At the r²SCAN level, AlSc2N3 (P-3m1) shows an elastic constant C33 of 504.9 GPa, an elastic constant C44 of 149.7 GPa, a Poisson's ratio (Hill average) of 0.217, a longitudinal speed of sound in a polycrystal of 10.19 km/s, a transverse speed of sound in a polycrystal of 6.127 km/s and an elastic Debye temperature of 924.6 K. At the r²SCAN level, CdSiAs2 (P-4m2) shows an elastic constant C33 of 112.9 GPa, an elastic constant C44 of 39.18 GPa, a Poisson's ratio (Hill average) of 0.302, a longitudinal speed of sound in a polycrystal of 4.636 km/s, a transverse speed of sound in a polycrystal of 2.468 km/s and an elastic Debye temperature of 284.3 K. At the GGA-PBEsol level, Ca2IrB (R3m) shows an elastic constant C33 of 81.17 GPa, an elastic constant C44 of 7.42 GPa, a Drude plasma energy (mean over directions) of 3.756 eV, a Drude plasma energy (in the basal plane) of 4.263 eV, a Drude plasma energy (along c) of 2.445 eV and a resistivity times mean free path, ρλ (mean over directions) of 17.23 10⁻¹⁶ Ω m². According to rVV10, Hg4SiGe3Te4 (P3m1) has an elastic constant C33 of 24.04 GPa, an elastic constant C44 of 12.81 GPa, a highest zone-centre vibration of the computed cell of 214.7 cm⁻¹, an energy of mixing from HgGeTe and HgSiTe in the P3m1 structure of -1.012 meV/atom, a Poisson's ratio (Hill average) of 0.301 and a longitudinal speed of sound in a polycrystal of 2.226 km/s. According to GGA-PBEsol, SbScF6 (R-3) has an elastic constant C33 of 34.49 GPa, an elastic constant C44 of 18.09 GPa, a Poisson's ratio (Hill average) of -0.053, a longitudinal speed of sound in a polycrystal of 2.893 km/s, a transverse speed of sound in a polycrystal of 2.097 km/s and an elastic Debye temperature of 256.4 K. According to GGA-PBEsol, Zr3Ti3CoSe2 (P-62m) has an elastic constant C33 of 232.3 GPa, an elastic constant C44 of 99.43 GPa, a Poisson's ratio (Hill average) of 0.268, a longitudinal speed of sound in a polycrystal of 6.000 km/s, a transverse speed of sound in a polycrystal of 3.378 km/s and an elastic Debye temperature of 437.1 K. According to HSE, Os2YGeAs (I4mm) has an elastic constant C33 of 281.6 GPa, an elastic constant C44 of 78.90 GPa, a Poisson's ratio (Hill average) of 0.273, a longitudinal speed of sound in a polycrystal of 5.045 km/s, a transverse speed of sound in a polycrystal of 2.821 km/s and an elastic Debye temperature of 360.0 K. According to GGA-PBEsol, Ta3Ga2 (P4/mbm) has an elastic constant C33 of 301.1 GPa, an elastic constant C44 of 151.2 GPa, a Poisson's ratio (Hill average) of 0.252, a longitudinal speed of sound in a polycrystal of 5.090 km/s, a transverse speed of sound in a polycrystal of 2.932 km/s and an elastic Debye temperature of 383.0 K. At the GGA-PBEsol level, HfScB4 (P6/mmm) (1 + 1 superlattice) shows an elastic constant C33 of 413.3 GPa, an elastic constant C44 of 232.5 GPa, a Drude plasma energy (mean over directions) of 5.451 eV, a Drude plasma energy (in the basal plane) of 5.490 eV, a Drude plasma energy (along c) of 5.372 eV and a resistivity times mean free path, ρλ (mean over directions) of 11.87 10⁻¹⁶ Ω m². According to optB88-vdW, AlW2 (I4/mcm) has an elastic constant C33 of 370.9 GPa, an elastic constant C44 of 111.5 GPa, a Poisson's ratio (Hill average) of 0.307, a longitudinal speed of sound in a polycrystal of 5.047 km/s, a transverse speed of sound in a polycrystal of 2.664 km/s and an elastic Debye temperature of 355.8 K. According to PBEsol+D3(BJ), PCl3 (P6_3) has an elastic constant C33 of 11.08 GPa, an elastic constant C44 of 7.44 GPa and a Poisson's ratio (Hill average) of 0.293. At the r²SCAN level, Sn4Ge7Pb (P3m1) shows an elastic constant C33 of 122.2 GPa, an elastic constant C44 of 27.77 GPa, a Poisson's ratio (Hill average) of 0.242, a longitudinal speed of sound in a polycrystal of 4.080 km/s, a transverse speed of sound in a polycrystal of 2.381 km/s and an elastic Debye temperature of 257.9 K. According to GGA-PBEsol, NiSrSi (P4/nmm) has an elastic constant C33 of 26.34 GPa, an elastic constant C44 of 20.09 GPa, a Drude plasma energy (mean over directions) of 4.214 eV, a Drude plasma energy (in the basal plane) of 4.556 eV, a Drude plasma energy (along c) of 3.429 eV and a resistivity times mean free path, ρλ (mean over directions) of 14.42 10⁻¹⁶ Ω m². According to LDA, Y2SbO2 (I4/mmm) has an elastic constant C33 of 136.5 GPa, an elastic constant C44 of 27.49 GPa, a Poisson's ratio (Hill average) of 0.291, a longitudinal speed of sound in a polycrystal of 4.912 km/s, a transverse speed of sound in a polycrystal of 2.667 km/s and an elastic Debye temperature of 335.1 K. According to GGA-PBEsol, hexagonal InGaO3 (P63/mmc) has an elastic constant C33 of 278.3 GPa, an elastic constant C44 of 92.47 GPa, a Poisson's ratio (Hill average) of 0.320, a longitudinal speed of sound in a polycrystal of 6.568 km/s, a transverse speed of sound in a polycrystal of 3.381 km/s and an elastic Debye temperature of 498.3 K. According to GGA-PBEsol, Hg3LiPd2Y6 (I4mm) has an elastic constant C33 of 97.96 GPa, an elastic constant C44 of 31.12 GPa, a Poisson's ratio (Hill average) of 0.323, a longitudinal speed of sound in a polycrystal of 3.721 km/s, a transverse speed of sound in a polycrystal of 1.905 km/s and an elastic Debye temperature of 222.8 K. At the GGA-PBEsol level, Ni5SiP (P4/mmm) shows an elastic constant C33 of 317.1 GPa, an elastic constant C44 of 115.2 GPa, a Poisson's ratio (Hill average) of 0.328, a longitudinal speed of sound in a polycrystal of 6.698 km/s, a transverse speed of sound in a polycrystal of 3.389 km/s and an elastic Debye temperature of 510.9 K. According to HSE, Ba3Si5 (P-62m) has an elastic constant C33 of 77.43 GPa, an elastic constant C44 of 32.16 GPa, a Poisson's ratio (Hill average) of 0.194, a longitudinal speed of sound in a polycrystal of 4.660 km/s, a transverse speed of sound in a polycrystal of 2.872 km/s and an elastic Debye temperature of 309.4 K. At the GGA-PBEsol level, SnCd2GeAs4 (I-42m) shows an elastic constant C33 of 82.61 GPa, an elastic constant C44 of 32.00 GPa, a Poisson's ratio (Hill average) of 0.321, a longitudinal speed of sound in a polycrystal of 3.966 km/s, a transverse speed of sound in a polycrystal of 2.037 km/s and an elastic Debye temperature of 227.9 K. According to GGA-PBEsol, CuK4TlO2S (P4/mmm) has an elastic constant C33 of 76.02 GPa, an elastic constant C44 of 6.83 GPa, a Poisson's ratio (Hill average) of 0.328, a longitudinal speed of sound in a polycrystal of 3.585 km/s, a transverse speed of sound in a polycrystal of 1.814 km/s and an elastic Debye temperature of 203.5 K. According to GGA-PBEsol, CuCo2Hf3 (P4/mmm) has an elastic constant C33 of 240.5 GPa, an elastic constant C44 of 52.08 GPa, a Poisson's ratio (Hill average) of 0.359, a longitudinal speed of sound in a polycrystal of 4.280 km/s, a transverse speed of sound in a polycrystal of 2.009 km/s and an elastic Debye temperature of 270.3 K. According to GGA-PBEsol, MgSc2CSn (P4/mmm) has an elastic constant C33 of 183.7 GPa, an elastic constant C44 of 79.88 GPa, a Drude plasma energy (mean over directions) of 1.963 eV, a Drude plasma energy (in the basal plane) of 1.806 eV, a Drude plasma energy (along c) of 2.244 eV and a resistivity times mean free path, ρλ (mean over directions) of 65.04 10⁻¹⁶ Ω m². According to GGA-PBEsol, ZrScN (P-6m2) has an elastic constant C33 of 226.9 GPa, an elastic constant C44 of 35.66 GPa, a Poisson's ratio (Hill average) of 0.271, a longitudinal speed of sound in a polycrystal of 6.373 km/s, a transverse speed of sound in a polycrystal of 3.572 km/s and an elastic Debye temperature of 475.2 K. At the HSE03 level, SrRu2Si2 (I4/mmm) shows an elastic constant C33 of 75.96 GPa, an elastic constant C44 of 58.46 GPa, a Poisson's ratio (Hill average) of 0.156, a longitudinal speed of sound in a polycrystal of 5.219 km/s, a transverse speed of sound in a polycrystal of 3.333 km/s and an elastic Debye temperature of 413.9 K.